DFT results

Al4Ni5Sc (#123) by r2SCAN -> density of electronic states at εF 0.53 per eV per atom
Ga7Ag4Cu (#164) by r2SCAN -> density of electronic states at εF 0.27 per eV per atom
In3Pd2La2 (#12) by r2SCAN -> density of electronic states at εF 0.63 per eV per atom
Al2CuSrSi (#107) by r2SCAN -> density of electronic states at εF 0.24 per eV per atom